{"formula": "clean rutile TiO2 (110) surface", "case": "ordered monolayer of the thiol C12H10S (R-SH → RS* + H*, R = biphenyl-4-yl, H* on a surface anion), packing density 5.23 molecules/nm², 2 per supercell", "xc": "BEEF-vdW on rev-vdW-DF2 geometries", "remark": "not checked against measurements; sensitive to the slab's thickness; not every molecule is bonded to the surface; protons moved, so the layer isn't quite the equation's product", "reaction energy per molecule (from the uncoated surface and the gas, negative if favourable) [eV]": -0.41}
{"formula": "pristine W(110)", "case": "ordered monolayer of the phosphonic acid C18H39O3P (R-PO(OH)2 → RPO3H* + ½ H2, R = octadecyl), packing density 4.04 molecules/nm², 2 per supercell", "xc": "optB88-vdW on rev-vdW-DF2 geometries", "remark": "not checked against measurements", "reaction energy per molecule (from the uncoated surface and the gas, negative if favourable) [eV]": -4.88}
{"formula": "pristine Ru(10-10)", "case": "ordered monolayer of the thiol C8H18S (R-SH → RS* + ½ H2, R = octyl), packing density 4.36 molecules/nm², 1 per supercell", "xc": "optB88-vdW on rev-vdW-DF2 geometries", "remark": "not checked against measurements", "reaction energy per molecule (from the uncoated surface and the gas, negative if favourable) [eV]": -3.22}
{"formula": "bare Re(0001)", "case": "ordered monolayer of the amine C6H7N (R-NH2 → RNH2*, R = phenyl), 4.36 molecules per nm², 2 per cell", "xc": "BEEF-vdW on rev-vdW-DF2 geometries", "remark": "not checked against measurements; not every molecule is bonded to the surface", "reaction energy per molecule (from the uncoated surface and the gas, negative if favourable) [eV]": -0.72}
{"formula": "clean rutile SnO2 (110) surface", "case": "ordered monolayer of the sulfonic acid C10H5F17O3S (R-SO3H → RSO3* + H*, R = 1H,1H,2H,2H-perfluorodecyl, H* on a surface anion), packing density 1.86 molecules/nm², 2 per supercell", "xc": "BEEF-vdW on rev-vdW-DF2 geometries", "remark": "not checked against measurements; sensitive to the slab's thickness", "reaction energy per molecule (from the uncoated surface and the gas, negative if favourable) [eV]": -3.33}
{"formula": "pristine RuAl(110)", "case": "ordered monolayer of the thiol C18H38S (R-SH → RS* + ½ H2, R = octadecyl), packing density 3.19 molecules/nm², 2 per supercell", "xc": "optB88-vdW on rev-vdW-DF2 geometries", "remark": "not checked against measurements; r2SCAN+rVV10's magnetism here may be an artefact", "reaction energy per molecule (from the uncoated surface and the gas, negative if favourable) [eV]": -4.10}
{"formula": "(0001) face of 4H-SiC fully covered with OH, one on each surface Si atom", "case": "ordered monolayer of the silanetriol C12H12O3Si (O-H* + R-Si(OH)3 → O-Si(OH)2R* + H2O, R = biphenyl-4-yl), packing density 4.88 molecules/nm², 2 per supercell", "xc": "BEEF-vdW on rev-vdW-DF2 geometries", "remark": "not checked against measurements; on the hexagonally stacked one of this polytype's two terraces; the silanes aren't cross-linked; a packing that reacted further is lower, so the layer may not last", "reaction energy per molecule (from the uncoated surface and the gas, negative if favourable) [eV]": 1.14}
{"formula": "pristine Al(111)", "case": "ordered monolayer of the phosphonic acid C18H39O3P (R-PO(OH)2 → RPO3H* + ½ H2, R = octadecyl), packing density 4.15 molecules/nm², 2 per supercell", "xc": "optB88-vdW on rev-vdW-DF2 geometries", "remark": "not checked against measurements; a thicker slab binds a little more weakly", "reaction energy per molecule (from the uncoated surface and the gas, negative if favourable) [eV]": -4.68}
{"formula": "pristine Ir(111)", "case": "ordered monolayer of the thiol C11H22S (R-SH → RS* + ½ H2, R = undec-10-enyl), packing density 4.49 molecules/nm², 2 per supercell", "xc": "r²SCAN+rVV10 on rev-vdW-DF2 geometries", "remark": "not checked against measurements; a thicker slab probably binds a little more strongly", "reaction energy per molecule (from the uncoated surface and the gas, negative if favourable) [eV]": -2.74}
{"formula": "diamond(111), with one H on each top C atom", "case": "ordered monolayer of the alkene C12H7F17 (C-H* + R-CH=CH2 → C-CH2CH2R*, R = 1H,1H,2H,2H-perfluorodecyl), 2.61 molecules per nm², 1 per cell", "xc": "BEEF-vdW on rev-vdW-DF2 geometries", "remark": "not checked against measurements", "reaction energy per molecule (from the uncoated surface and the gas, negative if favourable) [eV]": -0.68}
{"formula": "pristine Cu(111)", "case": "ordered monolayer of the alcohol C10H5F17O (R-OH → RO* + ½ H2, R = 1H,1H,2H,2H-perfluorodecyl), packing density 2.6 molecules/nm², 1 per supercell", "xc": "rev-vdW-DF2", "remark": "not checked against measurements", "reaction energy per molecule (from the uncoated surface and the gas, negative if favourable) [eV]": -0.78, "reaction energy per area (from the uncoated surface and the gas, negative if favourable) [eV/nm²]": -2.0, "work function of the uncoated surface [eV]": 5.08}
{"formula": "bare α-Al2O3(0001)", "case": "ordered monolayer of the carboxylic acid C12H25NO2 (R-COOH → RCOO* + H*, R = 11-aminoundecyl, H* on a surface anion), 3.41 molecules per nm², 2 per cell", "xc": "BEEF-vdW on rev-vdW-DF2 geometries", "remark": "not checked against measurements", "reaction energy per molecule (from the uncoated surface and the gas, negative if favourable) [eV]": -2.97}